According to RPBE, the (1 0 0) face of Ni2Zn3Si (Fd-3m, no. 227) has an E_ads(Cl) from RPBE of -1.00 eV, a *OH adsorption energy ΔE from RPBE of -0.30 eV and a RPBE-calculated ΔE_ads(Cl) − ΔE_ads(OH) of -0.70 eV.
According to RPBE, the (0 0 1) face of Cu3Al2 (Cmcm, no. 63) (slab: large) has an E_ads(Cl) from RPBE of -0.67 eV.
At the RPBE level, the (001) surface of Mg3Pt4Au2Ga2Bi (I4/mmm) shows an E_ads(Cl) from RPBE of -0.37 eV.
According to RPBE, the (0 0 1) face of Ti4GaGe3Sb3Te (P-4m2, no. 115) (slab: large) has an E_ads(Cl) from RPBE of 0.26 eV.
According to RPBE, the (100) surface of WAl4Si2 (Cmcm) (slab: large) has an E_ads(Cl) from RPBE of -1.36 eV, a *OH adsorption energy ΔE from RPBE of -1.25 eV and a RPBE-calculated ΔE_ads(Cl) − ΔE_ads(OH) of -0.11 eV.
According to RPBE, the (0001) face of Hf7C5Bi4 (P-3m1, no. 164) (slab: large) has an E_ads(Cl) from RPBE of 0.40 eV.
At the RPBE level, the (0 1 0) face of Fe2AlB2 (Cmmm, no. 65) (slab: large) shows an E_ads(Cl) from RPBE of -1.56 eV, a *OH adsorption energy ΔE from RPBE of -1.31 eV and a RPBE-calculated ΔE_ads(Cl) − ΔE_ads(OH) of -0.25 eV.
According to RPBE, the (1 0 0) face of beta′-MgAg has an E_ads(Cl) from RPBE of -1.96 eV, a *OH adsorption energy ΔE from RPBE of -1.39 eV and a RPBE-calculated ΔE_ads(Cl) − ΔE_ads(OH) of -0.57 eV.
According to RPBE, the (110) surface of Hf2ReZn (Fm-3m) has an E_ads(Cl) from RPBE of -2.12 eV, a *OH adsorption energy ΔE from RPBE of -1.83 eV and a RPBE-calculated ΔE_ads(Cl) − ΔE_ads(OH) of -0.29 eV.
At the RPBE level, the (001) surface of Mg5Rh4Hg2 (I4/mmm) (remark: relaxed again to a c axis 10% longer than its try's) shows an E_ads(Cl) from RPBE of -0.05 eV.
According to RPBE, the (1 1 2) face of TiAl2Ge (I4/mmm, no. 139) (slab: large) (remark: relaxed again to a volume 8% larger than its try's) has an E_ads(Cl) from RPBE of -1.10 eV, a *OH adsorption energy ΔE from RPBE of -0.86 eV and a RPBE-calculated ΔE_ads(Cl) − ΔE_ads(OH) of -0.23 eV.
At the RPBE level, the (0001) face of Mg32Hf4BiN3 (P-3m1, no. 164) shows an E_ads(Cl) from RPBE of -0.56 eV, a *OH adsorption energy ΔE from RPBE of -1.09 eV and a RPBE-calculated ΔE_ads(Cl) − ΔE_ads(OH) of 0.53 eV.